Computed values

Formula & System & Theory & Remark & Resonant phonon-scattering frequency [THz] \\
\hline
4H-silicon carbide & aluminum-for-carbon substitution (AlC), 4H, C(h) site, charge state +1, 2 unpaired electrons & HSE06 (partly with r2SCAN force constants) + T-matrix & not checked against measurements; the defect's scattering is probably a little low; a weak resonance can come from the cell's size; leaves out scattering by the defect's spin or reorientation; from a small supercell, whose images affect the defect strongly & 4.7 \\